DFT results

1. Cu(hfac)2 adsorbed on Al-terminated θ-CuAl2(001), hfac: hexafluoroacetylacetonate: rev-vdW-DF2 (remark: this method missed its lab check) energy of adsorption (negative = exothermic) -6.16 eV, ΔEf (vs. Cu(s), H2O(g), CH4(g), HF(g), H2(g)) 14.39 eV
2. amorphous WO3 with 4.1 OH per nm² (a model of tungsten's native oxide), MoO2Cl2 adsorbed on a full inhibitor layer of ethanol (bound by EtOH + OH* → C2H5O* + H2O; 3.4 per nm²), 1.46 nm² cell: r2SCAN+rVV10 (remark: one patch of a glass that a learned potential made) d_min(Mo_molecule–O_surface) 2.38 Å, elevation of the precursor's Mo above the highest non-hydrogen atom of the undisturbed layer 0.2 Å, net charge of the adsorbed molecule by Bader charge analysis -0.04 e
3. GeS2 in the amorphous state, reaction S-S + HF → S-F + H-S of one molecule with one S-S bond, at one 2.05 Å bond picked as typical, with the attacked S bonded to 1 S and 1 Ge, and the leaving S to 2 S at an angle of 107° to the bond: r2SCAN+rVV10 (remark: a learned potential made the glass; other bonds change too; the highest of 2 saddles; a higher saddle may lie on the way) ΔZPE‡ relative to the separated gas molecule and glass host -0.06 eV
4. SiF* on Mo(110), lateral cell area: 1.12 nm²: RPBE//rev-vdW-DF2 E_f/adsorbate (mean) at 0.9 per nm², gas references HF, SiH4 and H2 -2.26 eV, E_f/adsorbate (mean) at 3.6 per nm², gas references HF, SiH4 and H2 -2.30 eV, E_f/adsorbate (mean) at 7.1 per nm², gas references HF, SiH4 and H2 -2.22 eV, E_f/adsorbate (mean) at 8.9 per nm², gas references HF, SiH4 and H2 -2.06 eV, E_f/adsorbate (mean) at 10.7 per nm², gas references HF, SiH4 and H2 -1.91 eV, E_f/adsorbate (mean) at 12.5 per nm², gas references HF, SiH4 and H2 -1.65 eV
5. amorphous In-Ga-Zn-O (In:Ga:Zn = 3:1:1), In atom (bonded to 6 O at 2.10 to 2.61 Å), defect-free quenched configuration #3: r2SCAN (remark: such values missed their lab check, which had only other elements; a learned potential made the glass; the sign means little, as η is near 1) nuclear quadrupole interaction constant C_Q(¹¹⁵In) 145 MHz, η (EFG) 0.98
6. OH-terminated amorphous HfO2 (6.7 OH nm⁻²), H2O adsorbed on a full inhibitor layer of CF3COOH (bound by CF3COOH + OH* → C2O2F3* + H2O; 4.2 per nm²), slab cell with a surface area of 1.19 nm²: rev-vdW-DF2//r2SCAN+rVV10 (remark: r2SCAN+rVV10 missed its lab check on layers' densities and losses; one patch of a glass that a learned potential made) adsorption energy for molecular (undissociated) adsorption, negative if favourable -1.10 eV
7. tetragonal (P42/nmc) HfO2 with Y on 6.25% of the cation sites and compensating vacancies on 1.56% of the O sites, stress-free, one quasi-random Hf30Y2O63 cell: HSE06 (remark: not checked against measurements; the tetragonal cell is distorted, and is tetragonal only on average) calculated band gap Eg (counting any defect levels) 6.06 eV
8. CaCu5-type YCu5 in P6/mmm: PBEsol + Boltzmann transport (remark: the same calculation in r2SCAN missed its lab check) ρa(373 K), phonon-limited 17.6 μΩ-cm, ρc(373 K), phonon-limited 7.74 μΩ-cm, direction-averaged phonon-limited resistivity at 373 K 12.4 μΩ-cm
9. reaction chain-C6* → CCCCC* + C* on Ni-terminated δ-Ni2Si(100) (axes b < a < c), chain-C6: a chain of bare carbon atoms: optB88-vdW//rev-vdW-DF2 (remark: the same calculation in rev-vdW-DF2 missed its lab check; the barrier may be too low, as DFT didn't follow the whole path) activation barrier relative to the adsorbed reactant 1.69 eV
10. pseudomorphic Ti/Pd(100), coverage of 1 monolayer: r2SCAN+rVV10 (remark: the slab's magnetism may be an artefact) work function 3.86 eV, minimum first-layer–substrate Pd distance 2.65 Å, first-layer Bader charge per atom 0.76 e, absolute value of the Hirshfeld-projected spin moment per atom, top layer 1.72 μ_B, top-layer εd relative to EF 0.87 eV
11. H loss from adsorbed CH3CHCH2 to give CH3CHCH* and H* on β-Mo2N(001) with Mo/N termination: r2SCAN+rVV10//rev-vdW-DF2 (remark: the same calculation in rev-vdW-DF2 missed its lab check) activation barrier relative to the adsorbed reactant 0.51 eV, energy of the activated complex relative to the reactant in the gas phase -1.21 eV
12. Co in Fm-3m, O migration by the interstitial mechanism, ferromagnetic, under 1 bar each of H2O and H2, as if the solution stayed dilute and no compound formed: PBEsol + harmonic transition-state theory on rescaled RPBE geometries and vibrations (remark: the same calculation in RPBE missed its lab check on diffusivities) log10 permeability in atoms/(m·s) at 100 °C -22.4, log10 permeability in atoms/(m·s) at 400 °C -3.2, log10 permeability in atoms/(m·s) at 800 °C 5.8
13. Cu2O(100) with bridging OH at an areal density of 5.6/nm², standing in for copper's native oxide, reaction [C2H5O]* + HfCl4 → Cl* + [C2H5O]HfCl3 at a full inhibitor layer of ethanol (bound by EtOH + OH* → C2H5O* + H2O; 5.6 per nm²), 1.43 nm² supercell, gas pressure 10 Pa: transition-state theory on HSE06-D3(BJ)//r2SCAN+rVV10 (remark: not checked against measurements; a higher saddle may lie on the way; an unconfirmed saddle; other bonds change too; with estimated vibrations) decadic logarithm of the reverse reaction rate constant, k in s⁻¹, at 250 °C -3.6
14. gaseous MnH(CO)4, name: tetracarbonylhydridomanganese: ωB97X-D3(BJ) ∠(C–Mn–H)_max 176 degrees
15. substitutional Co on the Al site at the Σ3 (112)[1-10] symmetric tilt grain boundary of CsCl-type NiAl, on the Al site under the strongest compression, 1 solute/0.80 nm²: r2SCAN (remark: not checked against measurements; may not be fully relaxed) impurity segregation energy with respect to a substitutional lattice site in bulk NiAl (negative if bound) 0.02 eV
16. an O vacancy near the interface of amorphous HfO2 on amorphous In2O3, 6.5 Å into the amorphous In2O3 from interface 2, total charge +1, reaction: H in the O vacancy → the vacancy + H on a nearby anion: HISS (remark: one path at one site in one model; not checked against measurements) Ea (forward) 1.81 eV, ETS − EFS 2.38 eV, reaction energy ΔEr (EFS − EIS) -0.57 eV